Calculated properties

BaMo3Se3(10-10) surface (P63/m), 7.7 Å thick layer
functional: optB86b-vdW
theoretical band gap: 0.00 eV

YZr5Zn6(001) surface (Immm), 7.1 Å thick layer
functional: HISS
work function: 4.20 eV

UNi4Zn (F-43m), In-for-Zn substitution, 1 of 4 replaced
functional: PBEsol
density of states within about 0.4 eV of the Fermi level: 1.508 states/eV per atom

Fr2Se(110) surface (Fm-3m), 14.9 Å thick layer
functional: HSEsol
theoretical band gap: 1.82 eV

In3Al5PAs7 (Pm), neutral native P interstitial, 32-atom supercell
functional: r²SCAN
largest shift of a host atom: 0.673 Å

Sc10FeRu (P-1)
functional: r²SCAN+rVV10
energy of formation: -0.10 eV per atom

ordered ZnSe0.75Te0.25 (Amm2), neutral Zn vacancy (next to 3 Se and 1 Te), 32-atom supercell
functional: vdW-DF
remark: doubtful: the moment doesn't fit the electron count, so bands are partly filled on this k-mesh
net spin moment of the cell: 0.867 μB
largest spin moment on one atom: 0.299 μB

Zr2GaC (R3m), (11-20) surface, 4.9 Å film
functional: r²SCAN
surface energy: 2.02 J/m²